Calculated properties

PBE gives tetragonal BaCdO2 (barium cadmium oxide) [P4/mmm] a density of 6.373 g/cm³, a mean distance to the nearest neighbour of 2.620 Å, a mean distance from Ba to its 6 nearest neighbours of 2.638 Å and a mean distance from Cd to its 6 nearest neighbours of 2.638 Å.

r²SCAN predicts that Ta2NbSb [Ama2] has a density of 13.04 g/cm³, a mean distance to the nearest neighbour of 2.713 Å, a lattice constant a of 5.284 Å, a lattice constant b of 7.456 Å, a lattice constant c of 7.456 Å and a mean distance from Nb to its 14 nearest neighbours of 3.067 Å.